Calculations on the cubic La-Fe-Pd compound La$_2$FePd$_6$ (331) surface (Fm$\bar{3}$m) with r2SCAN yield a surface energy of 1.35 J m⁻².

With r2SCAN, we obtain for the orthorhombic As1 H4 Si2 (010) surface (Fddd) a surface energy of 0.20 J m⁻².

With r2SCAN, we obtain for the tetragonal Sc-Pt compound ScPt$_2$ (114) surface (I4$_1$/amd) a surface energy of 1.87 J m⁻².

With r2SCAN, we obtain for the hexagonal titanium molybdenum carbide TiMoC$_2$ (10$\bar{1}$2) surface (P6$_3$/mmc) a surface energy of 2.91 J m⁻².

With r2SCAN, we obtain for the tetragonal sodium gold oxide Na$_3$AuO$_3$ (001) surface (P4$_2$/mnm) a surface energy of 0.62 J m⁻².

Calculations on the monoclinic V-Ni-Al compound V$_3$Ni$_6$Al (100) surface (P2$_1$/m) with r2SCAN yield a surface energy of 2.44 J m⁻².

With r2SCAN, we obtain for the monoclinic Fe-Pd compound FePd$_6$ (201) surface (C2/m) a surface energy of 1.84 J m⁻².

Calculations on the rhombohedral barium copper zinc silicide Ba$_4$CuZn$_3$Si$_{19}$ (10$\bar{1}$4) surface (R3c) with r2SCAN yield a surface energy of 0.92 J m⁻².

Calculations on the orthorhombic Cu1 P3 Si2 (100) surface (Imm2) with r2SCAN yield a surface energy of 1.08 J m⁻².

Calculations on the trigonal copper beryllium aluminum oxide CuBe$_3$AlO$_5$ (11$\bar{2}$0) surface (P3m1) with r2SCAN yield a surface energy of 1.54 J m⁻².

With r2SCAN+rVV10, we obtain for the (10-1) surface of In3AsTe3 (Cm) (remark: perhaps lowered by a distortion) a surface energy of 0.51 J m⁻².

With r2SCAN, we obtain for the orthorhombic As2 K1 P1 Si3 (010) surface (Pbam) a surface energy of 0.32 J m⁻².

With r2SCAN+rVV10, we obtain for the tetragonal cesium strontium tantalum oxide Cs$_2$SrTa$_2$O$_7$ (001) surface (I4/mmm) a surface energy of 0.21 J m⁻².

With r2SCAN+rVV10, we obtain for the (01-1) surface of CsAgTe (P-1) a surface energy of 0.26 J m⁻².

With r2SCAN, we obtain for the (11-1) surface of K2MoO4 (C2/m) a surface energy of 0.28 J m⁻².

Calculations on the trigonal lithium hafnium nitride Li$_3$Hf$_9$N$_{11}$ (10$\bar{1}$1) surface (P$\bar{3}$m1) with r2SCAN yield a surface energy of 1.45 J m⁻².

Calculations on the (010) surface of Ca2GaTaO6 (P21/c) with r2SCAN yield a surface energy of 1.39 J m⁻².

Calculations on the hexagonal Sc-Hf compound ScHf (10$\bar{1}$0) surface (P$\bar{6}$m2) with r2SCAN yield a surface energy of 1.65 J m⁻².

With r2SCAN, we obtain for the rhombohedral sodium bismuth niobium oxide Na$_2$BiNbO$_6$ (11$\bar{2}$3) surface (R3) a surface energy of 0.85 J m⁻².

With r2SCAN, we obtain for the tetragonal Ta$_5$C$_4$H (001) surface (I4/m) a surface energy of 1.83 J m⁻².

With r2SCAN, we obtain for the monoclinic scandium zirconium nitride Sc$_4$ZrN$_4$ (133) surface (C2/m) a surface energy of 1.43 J m⁻².

Calculations on the (10-14) surface of MgTaAs2 (P63/mmc) with r2SCAN yield a surface energy of 1.00 J m⁻².

With r2SCAN, we obtain for the (11-20) surface of ScZrNbAl3 (R3m) a surface energy of 1.76 J m⁻².

With r2SCAN, we obtain for the triclinic Ba1 O48 Sr16 W8 Zn7 (10$\bar{1}$) surface (P$\bar{1}$) (remark: perhaps lowered by a distortion) a surface energy of 0.98 J m⁻².